First-principles data

According to rev-vdW-DF2, the reaction H2* + Cl* → HCl* + H* on Si-terminated IrSi(011) (axes b < a < c) precovered with 8.9 Cl per nm² (1.57 nm² cell) (remark: not checked against measurements) has a ΔE of reaction with adsorbates at infinite separation of -0.26 eV.
According to B2GP-PLYP-D3(BJ)//ωB97X-D3(BJ), the gas-phase dissociation LaEt2(NH2) → LaEt2 + NH2 (remark: not checked against measurements) has a bond strength (BDE, 0 K) of 4.06 eV.
At the r2SCAN+rVV10 level, initially bare α-Al2O3(1-102), after replacing 6.6 O per nm² by S (surface unit cell of 1.22 nm²) (remark: a rebuilt layer, which a real surface needn't reach) shows a highest occupied energy level in the top half of the slab with respect to vacuum of -6.56 eV and an E<sub>LUMO</sub> − E<sub>vac</sub> for the upper half of the slab of -3.32 eV.
At the G0W0@ωB97X-D3(BJ)//ωB97X-D3(BJ) level, gaseous TaCl3 (name: tantalum trichloride) (remark: not checked against measurements; a ground state's spin is unsure; spin-contaminated) shows a vertical ionization energy from occupied level 1 (counted from the HOMO, degenerate levels as one) of 7.5 eV, a vertical ionization energy from occupied level 2 (counted from the HOMO, degenerate levels as one) of 12.4 eV, a vertical ionization energy from occupied level 3 (counted from the HOMO, degenerate levels as one) of 12.9 eV, a vertical ionization energy from occupied level 4 (counted from the HOMO, degenerate levels as one) of 13.0 eV, a vertical ionization energy from occupied level 5 (counted from the HOMO, degenerate levels as one) of 14.0 eV and a vertical ionization energy from occupied level 6 (counted from the HOMO, degenerate levels as one) of 14.7 eV.
According to rev-vdW-DF2, H<sub>2</sub>O<sub>2</sub>* on Ir(111) at an acac precoverage of 3.1 nm⁻² (1.61 nm² cell, acac: acetylacetonate) (remark: this method missed its lab check on clean surfaces; the layer has a lower arrangement that the search missed; the search may have missed a lower arrangement of the layer) has an adsorption energy ΔE<sub>ads</sub> (exothermic negative) of -0.45 eV.
According to ωB97M-V/SMD//B3LYP-D4 with no outer waters, the aqueous conversion of [Sr(C3H3O4)(H2O)6]⁺ (dodecahedral, singlet, ligand bound by 2 carboxyl O, protonated at carboxyl O) to [Sr(C3H3O4)(H2O)7]⁺ (square antiprismatic, singlet, ligand bound by 1 carboxyl O, protonated at carboxyl O) (balanced by liquid water; ligand, in any protonation state: malonate) (remark: not checked against measurements) has a standard Gibbs energy change at 25 °C of 4.3 kJ/mol.
According to HSE06 at r2SCAN's lattice, oxygen substituting for phosphorus in InP (charge +1, Td symmetry, local vibrational mode: the only one, 3-fold degenerate, in a phonon gap) (remark: its lab check passed, but had no case like this) has a harmonic frequency calculated in the 64-atom host supercell with one k-point of 260 cm-1.
At the LAK on r2SCAN geometries level, an O atom (bonded to 2 Ga and 1 Zn; 2.86 Å from the defect) at an O vacancy (charge 0; the missing O was bonded to 1 Ga and 2 Zn; nearest metals Ga at 1.5 Å, Zn at 1.5 Å, Zn at 1.9 Å, Ga at 3.0 Å and Zn at 3.3 Å) in amorphous Ga-Zn mixed oxide with a molar Ga-to-Zn ratio of 1:2 (remark: such values missed their lab check; a learned potential made the glass) shows a C_Q (e²qQ/h) of ¹⁷O of 4.14 MHz.
At the r²SCAN level, Ga on Si's site in ZrSi2 (Cmcm) (the lowest of the inequivalent sites) (remark: not checked against measurements) shows a dissolution energy of Ga with elemental bulk Ga and Si as reference states of -0.17 eV.
According to HSE06-D3(BJ)//r2SCAN+rVV10, the etch step (*Si)2(*SiCl)SiCl + ClF(g) → (*Si)2SiClF + *SiCl2 (ClF breaking the Si-Si dimer bond) on Si(100)-(2×1), with one Cl on each dimer atom (1.18 nm² cell) (remark: its k-points omit Γ, so the gap may be too wide) has a theoretical pre-reaction bandgap of the thin slab with surface states of 1.95 eV, a position of the slab's highest filled level prior to reaction, with the vacuum level set to zero of -6.55 eV, an energy of the lowest unoccupied state of the initial slab, referenced to vacuum of -4.60 eV and a theoretical band gap of the thin slab at the transition state, including surface states of 1.86 eV.
At the r2SCAN+rVV10 level, the band of the skeletal bend at C bonded to O, Ru and two W (mixed with the symmetric Ru-C stretch of CH2 bonded to C and Ru; 2 modes per cell) at the reacting site after the step Ru(dmbd)(CO)3 → Ru(dmbd)(CO)2* + CO* (dmbd = 2,3-dimethylbutadiene) on bare (110)-oriented W (1.1 nm² supercell) (remark: not checked against measurements; the product may have lower forms) shows an IR intensity per cell with the field normal to the surface of 3.2 km/mol.
According to RPBE on rescaled rev-vdW-DF2 geometries, one iridium atom incorporated on the silicon sublattice in the outermost plane of the silicon-terminated (111) face of NiSi<sub>2</sub> (iridium relaxes away from the ideal site) (remark: the same calculation in rev-vdW-DF2 missed its lab check on pure metals) has a formation energy of substitutional Ir on the Si site (referenced to the elemental solids) of 0.49 eV and a segregation energy relative to the equivalent site 4.6 Å below the surface (negative if this site is favored) of 0.61 eV.
According to HSE06 on r2SCAN geometries, Zn<sub>2</sub>SnO<sub>4</sub> (P<sub>4122</sub>) with H replacing 3.12% of the O atoms, i.e. 1.5×10²¹ H atoms per cm³ (supercell with periodic neutral dopants, first shell 3 Zn and 1 Sn, lattice vectors of the undoped host (r2SCAN), local symmetry 1, scalar-relativistic (no SOC)) (remark: this method missed its lab check) has a theoretical electron-induced band gap change in the pristine host (jellium model, equal carrier density) of -0.165 eV, an absorption-edge upshift ΔE (undoped host + jellium, same electron concentration n) of 1.274 eV, an optical effective mass of the undoped host with the same number of electrons added in a jellium background of 0.440 m_0 and an unscreened plasma frequency of the undoped host with the same number of electrons in a jellium background of 2.20 eV.
According to r2SCAN+rVV10, polar orthorhombic (Pca21) Hf<sub>0.5</sub>Zr<sub>0.5</sub>O<sub>2</sub> with Y on 12.5% of the cation sites and Mo on 6.25% of the cation sites (no applied stress, one quasirandom Hf<sub>13</sub>Zr<sub>13</sub>Y<sub>4</sub>Mo<sub>2</sub>O<sub>64</sub> supercell, single-domain homogeneous reversal, Pbcm-mediated, O crossing from one side of the cation planes to the other) (remark: this method missed its lab check; real films switch at far lower fields) has an intrinsic coercive field from max. dE/dP along the path, forward switching of 17.0 MV/cm and a backward intrinsic coercive field (maximum-slope estimate from the switching path) of 17.1 MV/cm.
At the r2SCAN+rVV10 on rescaled PBEsol geometries level, the step along [0001] on the (10-10) surface of Co (P63/mmc) (unreconstructed, terrace ending in a close pair of planes, one layer high, from the vicinal (3-1-20) surface with terraces 6.1 Å wide, lowest-energy edge termination in PBEsol, whose least coordinated atom is Co with 7 neighbours) (remark: such dipoles came out smaller than the few measured ones) shows a step-induced dipole moment μ per edge repeat (μ > 0 lowers the work function) of 0.146 D.
At the rev-vdW-DF2 level, AlH(CH<sub>3</sub>)<sub>2</sub>* dissociation into Al(CH<sub>3</sub>)<sub>2</sub>* and H* on Al-terminated RuAl(100) with 16.7 preadsorbed O atoms per nm² (1.07 nm² surface supercell) (remark: this method missed its lab check on clean surfaces' barriers; the layer has a lower arrangement that the search missed; the surface itself rearranges; the layer rearranges into a lower form than its reference; only an estimate, as no saddle converged) shows an apparent activation energy relative to the gas-phase reactant of -2.02 eV.
At the LC-ωPBE-D3(BJ)/SMD//B3LYP-D4 with no outer waters level, the aqueous conversion of [La(NH2OH)(OH)(H2O)6]²⁺ (square antiprismatic, singlet, ligand bound by 1 amine N, protonated at O on N) to [La(NH2O)(H2O)7]²⁺ (capped square antiprismatic, singlet, ligand bound by 1 O on N and 1 amine N) (balanced by liquid water; ligand, in any protonation state: hydroxylamine) (remark: not checked against measurements) shows a standard Gibbs energy change at 25 °C of -0.4 kJ/mol.
At the HSE06 level, V_N near the interfaces of SiO<sub>2</sub> on polar-terminated GaN (0.7-Å depth in GaN relative to interface 2, (000-1) (N-polar) GaN face adjoining SiO<sub>2</sub>, bonded to 3 Ga plus 1 Si atoms) (remark: one site in one model; a metastable level; the defect moves or rebonds away from this site; includes a wider rearrangement of the stack; this method missed its lab check) shows a (+3/+2) charge transition level above the VBM of GaN of 2.23 eV, a depth of the (+3/+2) level below the GaN conduction band minimum of 0.98 eV, a thermodynamic charge-state transition energy (+3/+2) measured from the valence band top of amorphous SiO<sub>2</sub> of 3.29 eV and a trap level (+3/+2) below E<sub>C</sub> of a-SiO<sub>2</sub> of 4.18 eV.
According to LAK on r2SCAN geometries, a hydroxyl's H at interstitial H (charge -1; with two electrons trapped on metals) in amorphous In-Ga-Zn oxide (In:Ga:Zn = 1:4:1) (remark: such values missed their lab check, which had only other elements; a learned potential made the glass; some sites may ionize in a larger cell; some sites aren't minima in HSE06; most sites include a lasting rearrangement of the glass; most sites are probably less stable than at charge +1) has a ²H nuclear quadrupole coupling constant C_Q (mean absolute value, 34 sites) of 0.235 MHz, an unsigned quadrupolar coupling C_Q of the ²H nucleus, lowest value among 34 sites of 0.083 MHz, a maximum magnitude of the ²H quadrupolar coupling constant C_Q over 34 sites of 0.314 MHz, a 1σ variation over 34 sites in the unsigned ²H NMR quadrupolar coupling C_Q of 0.055 MHz, a ⟨abs(C_Q)⟩ of ²H over 7 sites whose O is bonded to 2 Ga of 0.219 MHz and an avg. absolute ²H QCC (C_Q, 7 sites, attached O bonded to 1 In + 1 Ga) of 0.250 MHz.
At the ωB97M-V/SMD//B3LYP-D4 level, the aqueous oxidation of the Si-H bond of Si-H on the dimer of a nine-atom cage cut from Si(100) and capped with H (a cluster model of silicon) by H2O2 with NH3 (microsolvated by 3 additional waters, 1 M etchant with its components preassociated, oxidation via a stepwise route) (remark: this method missed its lab check; probably too high, as this functional overestimates saddles with a long O-O bond) shows an overall free-energy barrier ΔG‡ (25 °C, largest climb from the reactants or any earlier minimum) of 117.3 kJ/mol and a log10 of the per-bond transition state theory rate in s⁻¹ at 25 °C with 1 M preformed etchant complex of -7.8.
According to r2SCAN-D4/SMD//B3LYP-D4, the process CH<sub>3</sub>C(O)OOH + SiH<sub>3</sub>(NH<sub>2</sub>) → CH<sub>3</sub>COOH + SiH<sub>2</sub>(OH)(NH<sub>2</sub>) in the aqueous phase (non-ionized species at 1 mol·L⁻¹ in pure water, solvent not modeled explicitly) (remark: checked against only a few measurements) has a ΔG<sub>rxn</sub> at 25 °C of -429.5 kJ/mol.
According to r²SCAN, interstitial nickel in WO<sub>3</sub> (P2<sub>1</sub>/c) (remark: this charge state isn't settled) has a nearest-neighbour distance d<sub>NN</sub> of Ni (neighbour: O), charge +4 of 1.85 Å, a nearest-neighbour distance d<sub>NN</sub> of Ni (neighbour: O), charge +3 of 1.77 Å, a nearest-neighbour distance d<sub>NN</sub> of Ni (neighbour: O), charge +2 of 2.08 Å and a nearest-neighbour distance d<sub>NN</sub> of Ni (neighbour: O), charge 0 of 2.05 Å.
According to r²SCAN, V migration by the vacancy mechanism in Ti2AlC (P63/mmc) (starting from V on Al's site and a vacancy of Al, whose lowest pair has V moved to Ti's site) has a magnetic moment of V at the transition state of 2.50 μ_B, a V<sub>rel</sub> (saddle point) of 1.3 Å³, a d<sub>min</sub>(V-Ti) at the TS of 2.86 Å and a d<sub>min</sub>(V-Al) at the TS of 3.00 Å.
At the r2SCAN + one-dimensional multiphonon theory with HSE06 coupling level, a complex of a nitrogen-site vacancy and iron substituting for gallium in GaN (μ<sub>tot</sub>(q = +2) = 4 μB, μ<sub>tot</sub>(q = +1) = 5 μB) (remark: other routes probably dominate; such values missed their lab check badly, and real capture can be far faster) shows a direct MPE electron capture cross section at 300 K (initial charge +2) of 2.7e-18 cm².
According to r²SCAN, an O vacancy with added NH near the interface of amorphous HfO2 on amorphous InGa3Zn2O8 (0.2 Å into the amorphous HfO2 from interface 1) (remark: one site in one model; the glass itself may hold the carrier; the passivant doesn't stay bonded at the defect; includes a wider rearrangement of the stack; the same calculation in HSE06 missed its lab check) has a thermodynamic charge-state transition energy (+5/+4) measured from the valence band top of amorphous InGa<sub>3</sub>Zn<sub>2</sub>O<sub>8</sub> of 1.00 eV.
According to collision-limit rate theory on ωB97M-V//ωB97X-D3(BJ), the gas-phase ligand exchange HfH2F2 + AlH3 → HfH3F + AlH2F (remark: not checked against measurements; no saddle was found, and the real rate may be far lower; the pair may be trapped as a complex) has a log10 of an upper limit on the rate constant (cm³ molecule⁻¹ s⁻¹) at 100 °C in the high-pressure limit of -16.6, a log10 of an upper limit on the rate constant (cm³ molecule⁻¹ s⁻¹) at 200 °C in the high-pressure limit of -14.9, a log10 of an upper limit on the rate constant (cm³ molecule⁻¹ s⁻¹) at 300 °C in the high-pressure limit of -13.9 and a log10 of an upper limit on the rate constant (cm³ molecule⁻¹ s⁻¹) at 400 °C in the high-pressure limit of -13.1.
According to r2SCAN+rVV10//rev-vdW-DF2, SiH3SiH2 adsorbed on Si-terminated tetragonal MoSi2(112) precovered with 3.6 (Cp) per nm² (1.65 nm² surface supercell) (remark: the same calculation in rev-vdW-DF2 missed its lab check on clean surfaces; the search may have missed a lower arrangement of the layer; the clean surface's cell may differ in width) has an E<sub>ads</sub> − E<sub>ads</sub>(clean surface), positive if weaker of 1.04 eV.
According to r2SCAN on r2SCAN+rVV10 geometries, a free-standing (-111) film of 6 cation layers cut from monoclinic (P21/c) ZrO2 (2×1 cell, bare, doped with 2 Al for Zr and 1 O vacancy per 89 Å² cell, dopants in the outermost cation layer) (remark: not checked against measurements) has a solution energy relative to corundum and monoclinic ZrO<sub>2</sub> of 0.697 eV per Al and a change in vacuum-level offset upon doping (face nearer the dopants minus far face) of -0.39 eV.
At the HSE06 ΔSCF on r2SCAN+rVV10 geometries level, a C atom (in C2H5S; bonded to 2 H, C and S) of reacted EtSH (split into C2H5S (on Y) and H (on O)) on hydroxylated bixbyite Y<sub>2</sub>O<sub>3</sub>(111) surface with 3.1 bridging OH groups per nm² (θ = 0.52 nm⁻²) (remark: its lab check passed, but had no case like this; other products may be lower) shows a BE(C 1s) relative to E<sub>vac</sub> of the surface prior to adsorption (single-line experimental calibration) of 289.33 eV.
According to r2SCAN + one-dimensional multiphonon theory with HSE06 coupling, a complex of interstitial hydrogen and barium substituting for hafnium in m-HfO<sub>2</sub> (μ<sub>tot</sub>(q = -2) = 1 μB, μ<sub>tot</sub>(q = -3) = 0 μB) (remark: one charge is never the lowest (negative U); the host also self-traps holes; from an extrapolated curve; other routes probably dominate; near or past the s-wave limit, so it only shows fast capture; such values missed their lab check badly, and real capture can be far faster) has a σ<sub>p</sub>(T = 300 K) for direct multiphonon capture of a hole at a defect of charge -3 of 6.3e-14 cm².
According to r2SCAN ΔSCF on r2SCAN+rVV10 geometries, an F atom (bonded to C; one of 5 alike) of intact adsorbed hexafluoroacetylacetone (enol) on bare, unpassivated (-111) surface of the monoclinic polymorph of ZrO<sub>2</sub> (θ = 0.75 nm⁻²) (remark: not checked against measurements; at best metastable, as a reacted form is lower) has a F 1s binding energy shift with respect to F bonded to C in Hhfac vapor, average of 5 like atoms of -1.38 eV, an initial-state part of the F 1s shift (relative to F bonded to C in gaseous Hhfac, a mean over 5 such atoms) of -0.29 eV and a final-state (screening) part of the F 1s shift (relative to F bonded to C in gaseous Hhfac, a mean over 5 such atoms) of -1.09 eV.
At the PBE0-D3(BJ) on r2SCAN+rVV10 geometries level, the reaction Si-O + HF → Si-F + H-O of one molecule with one Si-O bond in amorphous phase of CaMgSi<sub>2</sub>O<sub>6</sub> (for cleavage of an individual 1.62 Å Si–O bond chosen for a low-lying transition state, target Si bearing 4 O, departing O shared by 1 Si and 2 Mg at 110° and 120° to that bond) (remark: barely checked against measurements; a learned potential made the glass; other bonds change too; probably about 0.2 eV too low, to judge by coupled cluster on molecules; the search is unsure in glasses with a metal; the highest of 2 saddles; includes the molecule's move from another atom, where it may react more easily; the attacked bond doesn't fully break) shows a ΔE‡ relative to the molecule's lowest minimum beside the bond of 0.09 eV.